DFT results

crystal  system  functional  remark  result
amorphous Al2O3 surface at a coverage of 7.2 OH per nm²  C atom (bonded to 2 H, O and C) of intact adsorbed SiMe3(OEt), adsorbed at a surface density of 0.90 × 10¹⁴ per cm²  r²SCAN on r²SCAN+rVV10 geometries  one small patch, and a learned potential made the glass; the surface is metastable, as it has a lower form  Bader charge of C (ground state) 0.53 e; Bader charge of C (with the core hole, counting its charge) -0.58 e; adsorbate's gain of Bader electrons with the core hole (which overstates the charge transfer) 0.09
reaction of CH3C(O)OOH with SiH2(OH)(SiH2PH2) in water to give CH3COOH and SiH2(OH)(OSiH2PH2)  1 M undissociated species in pure water, implicit solvent only  LC-ωPBE-D3(BJ)/SMD//B3LYP-D4  checked against only a few measurements  Gibbs energy of reaction at 25 °C -528.3 kJ/mol
reaction HfF3(OH)(g) + e⁻ → HfF2(OH)⁻(g) + F(g)  -  r²SCAN-D4//ωB97X-D3(BJ)  not checked against measurements  thermochemical threshold energy at 0 K 6.13 eV
β-Si3N4(0001) with 6.0 NH2 and 6.0 NH per nm²  band of the Si-C stretch of CH3 bonded to Si (mixed with the skeletal bend at Si bonded to C and three N; the higher in wavenumber of 2 such; one mode per cell) at the reacting site after the step N-H* + SiMe2(NMe2)2 → N-SiMe(NMe2)2* + CH4, 1.5 nm² cell  r²SCAN+rVV10  the product may have lower forms  mean length of the stretching bonds 1.871 Å; Cartesian force constant between the bond's two atoms (along the bond) 14.3 eV/Å²; share of the named motion in the band 27 %
intermediate in the aqueous cleavage of the Si-Br bond of SiH3-Br by HF2⁻  3 further explicit waters, etchant at 1 mol/L, associative path; at this point: adduct  ωB97M-V/SMD//B3LYP-D4  -  Si-Br Wiberg bond order (bond to the leaving group) 0.29; intrinsic atomic orbital charge on the central Si 0.98 e; intrinsic atomic orbital charge on the leaving Br -0.81 e; Si-F Wiberg bond order (new bond) 0.49
free-standing (110) slab of polar orthorhombic (Pca21) Hf0.5Zr0.5O2 with 8 cation layers  P ∥ c, alternating Hf/Zr planes, 4 H2O(ads)/37 Å² on each face  r²SCAN+rVV10  not checked against measurements  change from the bulk in the spacing between cation layers 1 and 2 (counted from the surface, mean of both faces) 1.6 %; change from the bulk in the spacing between cation layers 2 and 3 (counted from the surface, mean of both faces) -1.2 %; change from the bulk in the spacing between cation layers 3 and 4 (counted from the surface, mean of both faces) 1.5 %; change from the bulk in the spacing between cation layers 4 and 5 (counted from the surface, mean of both faces) -0.8 %
polar o-phase of HfO2 (Pca2₁)  (001) thin film, -1% biaxial misfit strain, collective polarization reversal with the roles of the polar and spacer layers interchanged  LDA  the same calculation in r2SCAN+rVV10 missed its lab check; real films switch at far lower fields  intrinsic coercive field from the path's steepest slope (forward) 19.5 MV/cm; intrinsic coercive field from the path's steepest slope (backward) 19.6 MV/cm
second transition state in the aqueous cleavage of the Si-N bond of Si(OH)3-NH2 (a cluster model of silicon nitride) by F⁻ with NH4⁺  3 further explicit waters, etchant at 1 mol/L, its parts already together, associative path; at this point: Si-N breaks  ωB97M-V/SMD//B3LYP-D4  -  Si-N Wiberg bond order (bond to the leaving group) 0.13; intrinsic atomic orbital charge on the central Si 1.95 e; intrinsic atomic orbital charge on the leaving N -0.84 e
gaseous MoCp2(OH)⁺  singlet, cation of: bis(cyclopentadienyl)(hydroxo)molybdenum  B2GP-PLYP-D3(BJ)//ωB97X-D3(BJ)  -  electronic energy of the triplet relative to the singlet 0.54 eV
a free-standing (001) film of 6 cation layers cut from polar orthorhombic (Pca21) ZrO2  polar axis c, with 4 H2O taken up on each face and 1 × (H⁺ taken off on the positive face and H⁺ added on the negative face) per 27 Å² cell  r²SCAN+rVV10  not checked against measurements  change from the bulk in the spacing between cation layers 1 and 2 (counted from the polarization's positive face) -0.2 %; change from the bulk in the spacing between cation layers 2 and 3 (counted from the polarization's positive face) -0.5 %; change from the bulk in the spacing between cation layers 3 and 4 (counted from the polarization's positive face) -0.2 %; change from the bulk in the spacing between cation layers 4 and 5 (counted from the polarization's positive face) 0.1 %; change from the bulk in the spacing between cation layers 5 and 6 (counted from the polarization's positive face) -0.8 %
perovskite SrTiO3 with 1 Ba for Sr in 4 formula units  (001) film at +3% biaxial strain, space group Pmm2  r²SCAN+rVV10  not checked against measurements; for one orientation of the dopants; its symmetry isn't settled  largest displacement of O from its ideal site 0.06 Å
Si(001)–SiO2 interface  added F atom (bonded to 1 Si at 1.57 Å; 3.9 Å into the amorphous SiO2 from the interface) at an O dangling bond (backed by one Si) with F in place of the O (charge 0; 3.9 Å into the amorphous SiO2 from the interface) in a stack  PBEsol ΔSCF on HSE06 geometries  atoms' shifts narrowly missed their lab check; one small model of the interface  core-level F 1s binding energy (from the valence band maximum of Si, calibrated to one measured line) 686.90 eV